Calculated properties

Ag3Cu2Mg3 (P-62m, no. 189)
functional: r2SCAN
density of states within about 0.2 eV of the Fermi level: 0.312 states/eV per atom

GaSn2La3 (P-3m1, no. 164)
functional: HSE06
energy of formation: -0.70 eV/atom

InB3N3P (R3m)
functional: r2SCAN-L
energy of formation: -0.19 eV/atom

MgMoO4 (Cmcm)
functional: r2SCAN
hole mass (harmonic mean over directions): 1.355 m_e
shear modulus (Hill average): 44.61 GPa
Young's modulus (Hill average): 109.3 GPa
Poisson's ratio (Hill average): 0.225
longitudinal speed of sound in a polycrystal: 5.667 km/s